Calculated properties

* zinc blende CdTe (space group F-43m), H_i, C3v-symmetric defect, net charge +1: r²SCAN H-Te bond distance at the defect in the 64-site cell with one k-point 1.671 Å, total spin magnetic moment 0 Bohr magnetons